Calculated properties

Sr2Pt2Zn intermetallic [C2/c, no. 15] by DFT (r2SCAN) -> density of states at the Fermi energy including spin-orbit interaction 0.33 per eV per atom
MnAuZn6 [P4/mmm] by DFT (r2SCAN) -> density of states at the Fermi energy including spin-orbit interaction 0.26 per eV per atom
YThPd6 [P4/mmm] by DFT (r2SCAN) -> density of states at the Fermi energy including spin-orbit interaction 0.15 per eV per atom
CaScPt2Zn2 intermetallic [P-3m1, no. 164] by DFT (r2SCAN) -> density of states at the Fermi energy including spin-orbit interaction 0.65 per eV per atom, cohesive energy per atom with spin-orbit coupling (SOC) 4.06 eV/atom
HfNb2Au [P4mm] by DFT (r2SCAN) -> density of states at the Fermi energy including spin-orbit interaction 0.86 per eV per atom
Mg8GaSn2 intermetallic [C2/m, no. 12] by DFT (r2SCAN) -> density of states at the Fermi energy including spin-orbit interaction 0.35 per eV per atom
Mn2Au3 intermetallic [I4/mmm, no. 139] by DFT (r2SCAN) -> density of states at the Fermi energy including spin-orbit interaction 0.27 per eV per atom
SnLa4PS2 [P2/m, no. 10] by r2SCAN+rVV10 -> density of states at the Fermi energy including spin-orbit interaction 0.36 per eV per atom